DFT results

compound, space group, system, theory, "average lattice thermal conductivity at room temperature for a grain size of 50 nm (BTE, HSE06, atomic mass of one element changed) [W m⁻¹ K⁻¹]"
monoclinic Ba2Cu2ThS5, C2/m, "temperature: 300, grain: 50, mass of: Th, mass: 45.0", "Boltzmann equation in the hybrid HSE06, with Th's mass set to 45", 1.16